DFT results

Calculations on fergusonite yttrium orthoniobate with HSE06 yield a calculated lowest direct bandgap of 5.450 eV and a hole effective mass (harmonic mean over directions) of 1.699 m₀. Experiment gives it an optical gap of 4.4 eV (luminescence excitation spectrum).
Calculations on AgInSe2 (P42/m) (+1% uniaxial strain along [100]) with r2SCAN (remark: doubtful) yield a hole effective mass (harmonic mean over directions) of 0.846 m₀.
Calculations on rhombohedral In3Mg2 (R-3m) with r2SCAN yield an a-axis length of 3.397 angstrom, a length of lattice vector c of 35.66 angstrom, a density of 5.495 g/cc, an avg. NN distance r_NN of 3.062 angstrom, a shortest bond length from In to its first coordination sphere of 3.049 angstrom and a maximum first-shell In–neighbour separation r_max of 3.397 angstrom.
With SevenNet-l3i5 (machine-learned potential), we obtain for monoclinic MnHgSSe (Cm) (remark: without LO-TO splitting) a maximum zone-center phonon frequency (no LO-TO splitting) of 261 1/cm.